Computed values

Mg2TiO4 (space group #91), substitutional Ga impurity at the Ti site, substitution level 1/4 by r2SCAN-L -> net magnetic moment of the simulation cell (spin only) 1 μ_B, max. atomic spin moment ms 0.256 μ_B